Calculated properties

the gas-phase ion-pair formation e⁻ + LaH(OiPr)2 → LaH(OiPr)⁺ + OiPr⁻ + e⁻ by r2SCAN-D4//ωB97X-D3(BJ) (remark: not checked against measurements) => thermochemical threshold at 0 K 8.03 eV
β-Si$_3$N$_4$(0001) termination carrying 6.0 NH$_2$ + 6.0 NH per nm², F atom (bonded to C; 2.2 Å above the adsorbate-free surface's top heavy atom; one of 3 alike) of intact adsorbed hexafluoroacetylacetone (enol), θ = 0.67 nm⁻² by HSE06 ΔSCF on r2SCAN+rVV10 geometries (remark: not checked against measurements; at best metastable, as a reacted form is lower) => core-level F 1s binding-energy shift (relative to F bonded to C in gaseous Hhfac, F-C 1.35 Å) -3.21 eV
elementary step SiH$_4$* → SiH$_3$* + H* on the Si termination of tetragonal WSi$_2$(112) at 14.5 nm⁻² O precoverage, A = 1.24 nm² by harmonic transition-state theory on r2SCAN+rVV10//rev-vdW-DF2 (remark: the same calculation in rev-vdW-DF2 missed its lab check on clean surfaces' barriers; the layer has a lower arrangement that the search missed; the barrier may be too high, as the path starts above the reactants' lowest state; the surface itself rearranges; the layer rearranges into a higher form than its reference, and a lower one may exist; may include a further rebuilding of the surface) => log₁₀ of the reaction probability per gas-surface collision at 300 °C, without blocking by the layer -19.7
α-cristobalite SiO$_2$(101) surface with 4.9 single silanol groups per nm², band of the O-H stretch of hydrogen-bonded OH bonded to Mo (one mode per cell) at the reacting site after the step O-MoOCl3* + H2O → O-MoOCl2(OH)* + HCl (earlier: MoOCl4 binds at O-H and loses Cl as HCl), simulation cell of 1.6 nm² by rev-vdW-DF2 (remark: the product may have lower forms) => average bond length for the stretching mode 1.009 Å
normal, non-defective Si-O bond near the interface of HfO$_2$/SiO$_2$ on silicon(110), 1.0 Å into the amorphous SiO2 from interface 1, the upper (110) face of Si against SiO2, total charge 0, reaction: among the atoms of Si-O + H2, a step that breaks H-H and forms O-H and Si-H by RPBE (remark: one path at one site in one model; a more direct path may be much lower; may include a change elsewhere in the stack; not checked against measurements) => reverse reaction barrier 0.33 eV
Hf$_{0.5}$Zr$_{0.5}$O$_2$, polar orthorhombic Pca21 structure, O sublattice 3.12% vacant with no charge compensation, (111) film with ε$_{xx}$ = ε$_{yy}$ = 0% in the film plane, one Hf$_{16}$Zr$_{16}$O$_{62}$ SQS supercell, homogeneous reversal, former spacer layers carrying the polarization afterwards and former polar layers acting as spacers by r2SCAN (remark: the same calculation in r2SCAN+rVV10 missed its lab check; real films switch at far lower fields) => intrinsic coercive field from the maximum slope of the switching path, forward 14.7 MV/cm, backward-switching intrinsic E$_c$, from the steepest gradient of the energy–polarization path 11.1 MV/cm
In-Ga-Zn oxide (amorphous, 2:3:1 metal atomic ratio), O atom (bonded to 1 In, 1 Ga and 1 Zn at 1.94 to 2.14 Å), quenched, defect-free, sample ID 4 by r2SCAN (remark: such values missed their lab check; a learned potential made the glass) => NQCC C_Q for ¹⁷O 4.54 MHz, asymmetry parameter of the nuclear quadrupole interaction 0.43
an extra Rh atom in amorphous silicon oxycarbide with 9% C and no H, charge +3, Fermi level at mid-gap, mean over cells' lowest sites by DD-PBE0 on r2SCAN geometries (remark: not checked against measurements; the glass is a bond-switching model; this method may prefer other sites) => incorporation energy relative to an isolated Rh atom 3.94 eV
theta-Al$_2$O$_3$, Mg$_\text{Al}$ center, charge 0, spin 1/2, on the Al site with 6 O at a mean 1.93 Å, about C1 symmetry, nucleus: O with 3 Al at 1.77 to 1.87 Å, 2.64 Å from the atom with the most spin by DD-PBE0 on HSE06 geometries (remark: HSE06, which gave the structure, may spread the hole too far) => a$_{iso}$(¹⁷O) -10.0 MHz, anisotropic ¹⁷O hyperfine coupling constant b (A∥ = a + 2b) -7.61 MHz, ¹⁷O quadrupolar coupling constant C$_Q$ 4.01 MHz, net unpaired spin inside the atomic Voronoi polyhedron 0.040 electrons
SiO$_2$/Si(111) stack, Si atom (bonded to 4 Si at 2.31 to 2.35 Å; 4.0 Å from the defect's centre; 4.2 Å into the Si from the interface) at a Si vacancy (charge -1; spin moment 1 μB; 0.9 Å into the Si from the interface) in a stack by HSE06 (remark: one small model of the interface; the carrier is trapped on other atoms nearby) => ground-state IAO charge of Si -0.01 e
the reaction Al(CH3)3* → Al(CH3)2* + CH3* on Al/Ni-terminated NiAl(110) precovered with 3.0 Me-amd per nm², 1.64 nm² cell, Me-amd: N,N'-dimethylacetamidinate by RPBE//rev-vdW-DF2 (remark: the saddle has no imaginary mode on a rigid slab) => reverse barrier height, E$_b$,rev, from products at infinite separation on the surface 1.15 eV, transition-state energy relative to the gas-phase reactant 3.54 eV
Zn diffusion along the Σ13 (31-40)[0001] symmetric tilt grain boundary in hcp Ru by PBEsol (remark: the same calculation in r2SCAN missed its lab check) => migration barrier of the Zn_Ru–V_Ru complex in the [0001] direction 1.78 eV, migration barrier of the Zn_Ru–V_Ru complex in the [5-720] direction 1.73 eV, E$_m$ of the Zn interstitial/interstitialcy along [0001] 1.60 eV, E$_m$ of the Zn interstitial/interstitialcy along [5-720] 2.14 eV
dissociation of adsorbed PFO into adsorbed PF and O on Rh(100) by harmonic transition-state theory on rev-vdW-DF2 (remark: this method missed its lab check on barriers) => base-10 logarithm of the forward reaction rate constant in s⁻¹ at 200 °C 1.0, base-10 logarithm of the forward reaction rate constant in s⁻¹ at 300 °C 3.1, base-10 logarithm of the forward reaction rate constant in s⁻¹ at 400 °C 4.6, common logarithm of the rate constant of the back reaction in s⁻¹ per site, at 300 °C and unit coverages -0.7
Ga-Zn-O in the amorphous phase (Ga:Zn at. ratio 2:1), Zn atom (bonded to 4 O at 1.95 to 2.04 Å), quenched, defect-free, sample ID 7 by r2SCAN (remark: such values missed their lab check; a learned potential made the glass) => ⁶⁷Zn quadrupole coupling C_Q (eQV_zz/h) -15.8 MHz, asymmetry parameter of the nuclear quadrupole interaction 0.21
bare TiO$_2$ anatase (101) surface, surface Ti atom (bonded to 5 O, and to Cl of the adsorbate; 0.8 Å below the adsorbate-free surface's top heavy atom) beside reacted SiH2Cl2 (split into ClH2Si (on O and Ti) and Cl (on Ti)), θ = 0.86 nm⁻² by PBEsol ΔSCF on r2SCAN+rVV10 geometries (remark: its lab check passed, but had no case like this; its calibration, in a metal, may not carry over; other products may be lower; less sure for a transition metal in a compound) => Ti 2p3/2 binding energy (referenced to the vacuum level of the adsorbate-free surface, calibrated to one measured line) 462.88 eV
Ga-Zn-O in the amorphous phase (Ga:Zn at. ratio 1:2), O atom (neighbours Ga at 1.81 Å (which has 4 O), Ga at 1.83 Å (4 O), Zn at 1.99 Å (4 O)), pristine, quenched model 1, 1 eV broadening, energies calibrated against the measured ZnO peak by r2SCAN with half a core hole (remark: not checked against measurements; a learned potential made the glass) => oxygen K-edge photoabsorption cross section at peak 1 of 3 1.29 Mb, oxygen K-edge photoabsorption cross section at peak 2 of 3 1.24 Mb, maximum cross-section of the 3rd of 3 peaks in the O K-edge absorption spectrum 0.42 Mb
amorphous InGaZnO4 of low density (5.53 g/cm³), In atom (neighbours O at 2.07, 2.13, 2.13, 2.14 and 2.20 Å; nearest metal In at 3.21 Å; 2.72 Å from the defect) at an O vacancy with one H 2.6 Å away (charge 0; as H on metal; the missing O was bonded to 4 In; the metals nearest to the vacant site are In at 2.1 Å, In at 2.2 Å, In at 2.6 Å, In at 2.7 Å and Ga at 3.6 Å) by r2SCAN (remark: a learned potential made the glass; this form is never the stable one in HSE06) => site-projected s spin magnetisation (PAW sphere) -0.001 electrons, spin-up minus spin-down p occupancy of the atom's PAW sphere -0.001 electrons, local d spin magnetization in the PAW sphere 0.000 electrons
a shorted capacitor of tetragonal (P4mm) PbZr0.5Ti0.5O3 (001) between O-ended RuO2(101) electrodes, 11 cation planes thick, ending in (Zr,Ti)O2, ordered alloy, rutile RuO2 strained to fit the film, abrupt single-domain model, at the interface that the polarization points toward by r2SCAN+rVV10 (remark: not checked against measurements; the electrode is strained by up to 5.5%; an electrode reconstructed; the film reconstructed here) => density of atomic contacts across the interface between film-side Zr and electrode-side Ru 8.4 per nm², min. contact length (film Zr to electrode Ru) 2.88 Å, interatomic distance averaged over Zr(film)···Ru(electrode) contacts 3.25 Å
wurtzite GaN [P63mc], Si on Ga's site next to a vacancy of Ga, net spin 1 μB at charge +1 and 2 μB at charge 0 by HSE06 (remark: the spin is unsure; may be a broken-symmetry spin state) => donor level (+/0) above E$_v$ 0.95 eV, donor level (+/0) below E$_c$ 2.26 eV
In-Ga-O in the amorphous phase (In:Ga at. ratio 2:1), In atom (bonded to 5 O; 3.54 Å from the defect) at an O vacancy holding one H (charge +1; as H on metal; the missing O was bonded to 2 In and 1 Ga; nearest metals Ga at 1.9 Å, In at 2.1 Å, In at 2.2 Å, In at 3.4 Å and In at 3.6 Å) by r2SCAN (remark: such values missed their lab check, which had only other elements; a learned potential made the glass) => C_Q (e²qQ/h) of ¹¹⁵In -172 MHz, asymmetry parameter of the nuclear quadrupole interaction 0.48
Si on Ga's site with added H near the interface of SiO2 on the polar faces of GaN, 3.3 Å into the GaN from interface 1, the Ga face, (0001), of GaN against SiO2 by HISS (remark: one site in one model; not checked against measurements) => binding energy with respect to atomic H (positive = exothermic binding), q = 0 → 0 1.18 eV, energy gain upon attaching an isolated hydrogen atom with the electron chemical potential at the VBM of GaN 3.65 eV, energy cost of removing the bound H as a free atom with E$_F$ at mid-gap of GaN 1.62 eV, energy cost of removing the bound H as a free atom with E$_F$ at the conduction band edge of GaN 1.18 eV
lone Pt atom adsorbed on Al(111) with both in-plane lattice constants expanded by 1.5% by RPBE (remark: the same calculation in r2SCAN+rVV10 missed its lab check on metal adatoms; the adatom is metastable, as it's lower once it enters or rearranges the surface) => atomic adsorption energy with respect to the isolated atom (negative means binding) -5.743 eV
antipolar orthorhombic HfO$_2$ (space group 61, Pbca) with Y occupying 12.5% of cation sites and compensating vacancies on 3.12% of O sites, dopant layers filling adjacent cation planes in turn along the polar phase's c axis, no applied stress or strain, modeled with a Hf$_{28}$Y$_4$O$_{62}$ cell by r2SCAN+rVV10 (remark: not checked against measurements; a more distorted form of the stress-free polar phase is lower) => energy relative to the polar orthorhombic Pca2_1 phase -24.8 meV per formula unit
bare Cu(111) slab, O atom (bonded to C; one of 3 alike) of intact adsorbed Co(CO)3(NO), θ = 1.14 nm⁻² by RPBE ΔSCF on r2SCAN+rVV10 geometries (remark: not checked against measurements) => O 1s binding energy shift relative to O bonded to C in gas-phase Co(CO)$_3$(NO) (work function of the adsorbate-free surface added) -2.94 eV
Ti diffusion along the Σ11 (113)[1-10] symmetric tilt grain boundary in fcc Ir by PBEsol (remark: the same calculation in r2SCAN missed its lab check) => migration barrier of the Ti_Ir–V_Ir complex in the [1-10] direction 1.45 eV, migration barrier of the Ti_Ir–V_Ir complex in the [33-2] direction 2.64 eV
the reaction Ni(dmap)2* → Ni(dmap)* + dmap* on Ni/Si-terminated NiSi(010) (axes b < a < c), dmap: 1-dimethylamino-2-propoxide by r2SCAN+rVV10//rev-vdW-DF2 (remark: this method puts whole depositions too far uphill) => ΔE$_{rxn}$ (species adsorbed separately) -2.44 eV
the aqueous cleavage of the Ge-Si bond of GeH(SiH3)2-SiH3 (a cluster model of SiGe) by OH⁻ with N(CH3)4⁺, 3 further explicit waters, etchant at 1 mol/L, its parts already together, direct path with no adduct by ωB97M-V/SMD//B3LYP-D4 (remark: this method missed its lab check; ωB97M-V's barriers for Ge and SiGe are far above those from measured etch rates) => activation free energy at 25 °C (largest rise from the reactants or any earlier minimum) 119.3 kJ/mol, per-bond log10 TST rate (rate in s⁻¹) for 1 M preassociated etchant at T = 25 °C -8.1
Al$_2$O$_3$ film on a cation-terminated (001) In$_{0.5}$Ga$_{0.5}$As substrate, O atom (bonded to 1 Ga at 1.83 Å, 1 Al at 1.86 Å and 1 In at 2.24 Å; 1.8 Å from the defect's centre; 0.4 Å into the amorphous Al2O3 from the interface) at a Ga dangling bond (backed by two As and one O) (charge +1; 0.8 Å into the In0.5Ga0.5As from the interface) in a stack by HSE06 ΔSCF (remark: atoms' shifts narrowly missed their lab check; one small model of the interface; the alloy is an ordered stand-in) => O 1s core-level shift relative to the same atom in the defect-free structure 0.61 eV
In-Ga-Zn oxide (amorphous, 1:3:6 metal atomic ratio), O atom (bonded to 1 Ga and 3 Zn; 2.77 Å from the defect) at an O vacancy holding two H (charge 0; as two H on metals; the missing O was bonded to 2 Ga and 1 Zn; nearest metals Ga at 1.8 Å, Ga at 1.9 Å, Zn at 2.5 Å, Ga at 2.6 Å and Zn at 3.2 Å) by LAK on r2SCAN geometries (remark: such values missed their lab check; a learned potential made the glass; the sign means little, as η is near 1) => NQCC C_Q for ¹⁷O 3.41 MHz
ScAl$_3$ [Pm-3m], free-standing (110) nanofilm (thickness 1.3 nm), 9 atomic planes, Al termination on each side, ordered H adsorption on the top surface at 4.2 atoms nm⁻² by PBEsol on rescaled r2SCAN geometries (remark: not checked against measurements) => [E(slab + n H) − E(slab) − (n/2) E(H$_2$)]/n without ZPE -0.27 eV
V_Al near the interfaces of SiO$_2$ on polar-terminated Al$_{0.25}$Ga$_{0.75}$N, depth 5.8 Å into Al$_{0.25}$Ga$_{0.75}$N from interface 1 (metal-face Al$_{0.25}$Ga$_{0.75}$N(0001)/SiO$_2$ interface), bonded to 4 N by HISS (remark: one site in one model; not converged with the cell's size; the same calculation in HSE06 missed its lab check) => Fermi level position above the Al$_{0.25}$Ga$_{0.75}$N VBM where the stable charge state changes between -1 and -2 2.32 eV
the second intermediate in the aqueous cleavage of the Si-N bond of Si(NHSiH3)3-NH2 (a cluster model of silicon nitride) by HO2⁻ (keeping its O-O bond), 3 further explicit waters, etchant at 1 mol/L, associative path; at this point: adduct by ωB97M-V/SMD//B3LYP-D4 => Wiberg bond index (WBI) for the new Si-O bond 0.66